DFT results

| formula | space group | theory | reflectance at 450 nm [%] | reflectance at 550 nm [%] | reflectance at 633 nm [%] | reflectance at 650 nm [%] |
|---|---|---|---|---|---|---|
| Pd2Rh3Mo3 | #71 | r2SCAN | 70 | 70 | 69 | 69 |
| Al3Ir2NiZrSc2 | #38 | r2SCAN | 56 | 54 | 53 | 53 |
| SnAg4Pd | #12 | r2SCAN | 57 | 58 | 71 | 73 |
| Nd5Si3C | P63/mcm | r2SCAN | 41 | 44 | 44 | 44 |
| Pt2Mn2O7 | #227 | r2SCAN+U | 19 | 16 | 20 | 20 |
| ZnRh4Hf5 | #123 | r2SCAN | 36 | 50 | 55 | 56 |
| BiSb2 | #164 | r2SCAN+rVV10 | 78 | 77 | 70 | 70 |
| Ta | Im-3m | r2SCAN | 40 | 33 | 56 | 62 |
| Bi2SnPd6 | #107 | r2SCAN | 61 | 66 | 67 | 67 |
| Ni5CaAs3 | #63 | r2SCAN | 43 | 53 | 58 | 57 |
| LaNi4Ga8 | I4/mmm | r2SCAN | 50 | 53 | 54 | 54 |
| AlAuCu | #12 | r2SCAN | 54 | 67 | 75 | 76 |
| Co4MgY | #216 | r2SCAN | 55 | 61 | 67 | 68 |
| BiGa2In8 | #12 | r2SCAN | 85 | 85 | 85 | 85 |
| BiAuPtBaSb | #11 | r2SCAN+rVV10 | 44 | 42 | 49 | 51 |
| Al2MgY3 | #164 | r2SCAN | 58 | 58 | 58 | 58 |